We ran transition-state theory on optB88-vdW//r²SCAN+rVV10 on the reaction TiCl4 → TiCl3* + Cl* on clean (0001) surface of ruthenium (1.01 nm² surface unit cell, gas-phase pressure of 10 Pa) (remark: r2SCAN+rVV10 missed its lab check on sticking probabilities; a higher saddle may lie on the way; other bonds change too; the product can fall back, so it assumes a further step that takes 1 s) and found that its base-10 logarithm of the per-site net rate in s⁻¹ at 150 °C, assuming no competing reactions is 1.1, its base-10 logarithm of the per-site net rate in s⁻¹ at 250 °C, assuming no competing reactions is 1.0, its base-10 logarithm of the per-site net rate in s⁻¹ at 350 °C, assuming no competing reactions is 0.9 and its base-10 logarithm of the per-site net rate in s⁻¹ at 450 °C, assuming no competing reactions is 0.9.

When the reaction MoCl5 → MoCl4* + Cl* at a full inhibitor layer of diethyl sulfide (bound by Et2S → C2H5S* + C2H5*; 2.7 per nm²), less one molecule per cell, on clean (110) surface of tungsten (1.48 nm² surface unit cell, gas-phase pressure of 10 Pa) is calculated with transition-state theory on r²SCAN+rVV10 (remark: not checked against measurements; no saddle was found; the inhibitors move aside, over an unknown barrier; the product can fall back, so it assumes a further step that takes 1 s; the products lie above the transition state; with estimated vibrations), the base-10 logarithm of the per-site net rate in s⁻¹ at 250 °C, assuming no competing reactions is -4.1, the base-10 logarithm of the per-site net rate in s⁻¹ at 400 °C, assuming no competing reactions is -3.2 and the base-10 logarithm of the per-site net rate in s⁻¹ at 550 °C, assuming no competing reactions is -2.6.

We ran transition-state theory on r²SCAN+rVV10 on the reaction C3H9OSi* + H2O → C3H10OSi + OH* at a full inhibitor layer of (dimethylamino)trimethylsilane (bound by SiMe3(NMe2) + H* → SiC3H9* + C2H7N; 2.5 per nm²) on amorphous HfO₂ surface bearing 6.7 OH groups per nm² (1.19 nm² surface unit cell, gas-phase pressure of 10 Pa) (remark: this method missed its lab check on layers' densities and losses; one patch of a glass that a learned potential made) and found that its base-10 logarithm of the per-site net rate in s⁻¹ at 150 °C, assuming no competing reactions is -0.1, its base-10 logarithm of the per-site net rate in s⁻¹ at 250 °C, assuming no competing reactions is 0.0, its base-10 logarithm of the per-site net rate in s⁻¹ at 350 °C, assuming no competing reactions is 0.1 and its base-10 logarithm of the per-site net rate in s⁻¹ at 450 °C, assuming no competing reactions is 0.2.

We ran transition-state theory on optB88-vdW//r²SCAN+rVV10 on the reaction Ru(tmm)(CO)3 → Ru(tmm)(CO)2* + CO* (Ru(tmm)(CO)3 = tricarbonyl(trimethylenemethane)ruthenium) at a full inhibitor layer of aniline (bound by aniline → C6H6N* + ½ H2; 2.0 per nm²), less one molecule per cell, on clean (0001) surface of cobalt (1.47 nm² surface unit cell, gas-phase pressure of 10 Pa) (remark: not checked against measurements; from a constrained structure, not a true saddle; with estimated vibrations) and found that its base-10 logarithm of the per-site net rate in s⁻¹ at 150 °C, assuming no competing reactions is 4.2, its base-10 logarithm of the per-site net rate in s⁻¹ at 250 °C, assuming no competing reactions is 4.2 and its base-10 logarithm of the per-site net rate in s⁻¹ at 350 °C, assuming no competing reactions is 4.1.

We ran transition-state theory on ωB97M-V//r²SCAN+rVV10 on the reaction O-[C3H9Si]* + GaCl3 → O-GaCl2* + [C3H9Si]Cl at a full inhibitor layer of (dimethylamino)trimethylsilane (bound by SiMe3(NMe2) + H* → SiC3H9* + C2H7N; 2.7 per nm²) on amorphous Al₂O₃ surface bearing 7.2 OH groups per nm² (1.11 nm² surface unit cell, gas-phase pressure of 10 Pa) (remark: not checked against measurements; one patch of a glass that a learned potential made; the slab has a lower form; with estimated vibrations) and found that its base-10 logarithm of the per-site net rate in s⁻¹ at 150 °C, assuming no competing reactions is -6.6, its base-10 logarithm of the per-site net rate in s⁻¹ at 250 °C, assuming no competing reactions is -3.0 and its base-10 logarithm of the per-site net rate in s⁻¹ at 350 °C, assuming no competing reactions is -2.3.

When the reaction [C5H4N]* + Hf(MeCp)2Me(OMe) → Me* + [C5H4N]Hf(MeCp)2(OMe)* (Hf(MeCp)2Me(OMe) = methoxo(methyl)bis(methylcyclopentadienyl)hafnium) at a full inhibitor layer of pyridine (bound by pyridine → C5H4N* + ½ H2; 4.7 per nm²) on clean (111) surface of copper (1.48 nm² surface unit cell, gas-phase pressure of 10 Pa) is calculated with transition-state theory on rev-vdW-DF2//r²SCAN+rVV10 (remark: not checked against measurements; from a constrained structure, not a true saddle; the final products' energy is unknown; with estimated vibrations), the base-10 logarithm of the per-site net rate in s⁻¹ at 150 °C, assuming no competing reactions is -65.5, the base-10 logarithm of the per-site net rate in s⁻¹ at 250 °C, assuming no competing reactions is -53.6 and the base-10 logarithm of the per-site net rate in s⁻¹ at 350 °C, assuming no competing reactions is -45.6.

When the reaction [C4H7O]* + Mo(PhEt)2 → [C4H7O]Mo(PhEt)* + PhEt (Mo(PhEt)2 = bis(ethylbenzene)molybdenum) at a full inhibitor layer of butanal (bound by butanal → C4H7O* + ½ H2; 5.9 per nm²) on clean (110) surface of molybdenum (1.54 nm² surface unit cell, gas-phase pressure of 10 Pa) is calculated with transition-state theory on optB88-vdW//r²SCAN+rVV10 (remark: not checked against measurements; a higher saddle may lie on the way; a product has no bond to the surface, and might desorb; from a constrained structure, not a true saddle; the separated products may be too high; the true top may be higher; with estimated vibrations), the base-10 logarithm of the per-site net rate in s⁻¹ at 150 °C, assuming no competing reactions is -27.3, the base-10 logarithm of the per-site net rate in s⁻¹ at 250 °C, assuming no competing reactions is -22.5 and the base-10 logarithm of the per-site net rate in s⁻¹ at 350 °C, assuming no competing reactions is -19.2.

We ran transition-state theory on rev-vdW-DF2//r²SCAN+rVV10 on the reaction SnCl4 → SnCl3* + Cl* (opening one of the surface's Si-O bonds) on a-SiO₂ in the dried state (surface concentration of free OH: 1.4/nm²) with Si sites that are strained and exposed (1.45 nm² surface unit cell, gas-phase pressure of 10 Pa) (remark: this method missed its lab check on sticking probabilities; an unconfirmed saddle; one patch of a glass that a learned potential made; the slab has a lower form; with estimated vibrations) and found that its base-10 logarithm of the per-site net rate in s⁻¹ at 150 °C, assuming no competing reactions is -0.4, its base-10 logarithm of the per-site net rate in s⁻¹ at 250 °C, assuming no competing reactions is -0.3, its base-10 logarithm of the per-site net rate in s⁻¹ at 350 °C, assuming no competing reactions is -0.2 and its base-10 logarithm of the per-site net rate in s⁻¹ at 450 °C, assuming no competing reactions is -0.1.

When the reaction MoO2Cl2 → MoO2Cl* + Cl* at a full inhibitor layer of diethyl sulfide (bound by Et2S → C2H5S* + C2H5*; 2.2 per nm²) on bare TiN(100) (1.78 nm² cell, gas at 10 Pa) is calculated with transition-state theory on optB88-vdW//r²SCAN+rVV10 (remark: not checked against measurements; its electronic state is in doubt; the product can fall back, so it assumes a further step that takes 1 s; with estimated vibrations), the base-10 logarithm of the per-site net rate in s⁻¹ at 250 °C, assuming no competing reactions is 2.0, the base-10 logarithm of the per-site net rate in s⁻¹ at 400 °C, assuming no competing reactions is 1.8 and the base-10 logarithm of the per-site net rate in s⁻¹ at 550 °C, assuming no competing reactions is 1.6.

We ran transition-state theory on HSE06-D3(BJ)//r²SCAN+rVV10 on the reaction [C6H4N3]* + MoO2Cl2 → Cl* + [C6H4N3]MoO2Cl at a full inhibitor layer of benzotriazole (bound by benzotriazole + NH2* → C6H4N3* + NH3; 3.4 per nm²) on a-Si₃N₄ with an areal density of 4.3 per nm² for NH₂ and 4.3 per nm² for NH (1.16 nm² surface unit cell, gas-phase pressure of 10 Pa) (remark: not checked against measurements; an unconfirmed saddle; its edge-sharing tetrahedra may be unusually reactive; one patch of a glass that a learned potential made; the slab has a lower form; with estimated vibrations) and found that its base-10 logarithm of the per-site net rate in s⁻¹ at 250 °C, assuming no competing reactions is -6.7, its base-10 logarithm of the per-site net rate in s⁻¹ at 400 °C, assuming no competing reactions is -5.4 and its base-10 logarithm of the per-site net rate in s⁻¹ at 550 °C, assuming no competing reactions is -4.5.

We ran transition-state theory on rev-vdW-DF2//r²SCAN+rVV10 on the reaction O-H* + Ru(tmm)(CO)3 → O-Ru(CO)3(tmm·H)* (Ru(tmm)(CO)3 = tricarbonyl(trimethylenemethane)ruthenium) at a full inhibitor layer of acetylacetone (enol) (bound by Hacac + OH* → C5H7O2* + H2O; 3.1 per nm²), less one molecule per cell, on amorphous Ta₂O₅ surface bearing 4.7 OH groups per nm² (1.27 nm² surface unit cell, gas-phase pressure of 10 Pa) (remark: not checked against measurements; one patch of a glass that a learned potential made; the product can fall back, so it assumes a further step that takes 1 s; the slab has a lower form; with estimated vibrations) and found that its base-10 logarithm of the per-site net rate in s⁻¹ at 150 °C, assuming no competing reactions is -12.0, its base-10 logarithm of the per-site net rate in s⁻¹ at 250 °C, assuming no competing reactions is -12.4 and its base-10 logarithm of the per-site net rate in s⁻¹ at 350 °C, assuming no competing reactions is -12.7.

When the reaction [C4H9O3P]H* + Ru(EtCp)2 → [C4H9O3P]Ru(EtCp)* + EtCpH (Ru(EtCp)2 = bis(ethylcyclopentadienyl)ruthenium) at a full inhibitor layer of butylphosphonic acid (bound by BuPO3H2 + OH* → PC4H10O3* + H2O; 3.4 per nm²) on amorphous TiO2 with 4.1 OH per nm² (1.46 nm² cell, gas at 10 Pa) is calculated with transition-state theory on rev-vdW-DF2//r²SCAN+rVV10 (remark: not checked against measurements; one patch of a glass that a learned potential made; with estimated vibrations), the base-10 logarithm of the per-site net rate in s⁻¹ at 150 °C, assuming no competing reactions is -25.1, the base-10 logarithm of the per-site net rate in s⁻¹ at 250 °C, assuming no competing reactions is -20.7 and the base-10 logarithm of the per-site net rate in s⁻¹ at 350 °C, assuming no competing reactions is -17.6.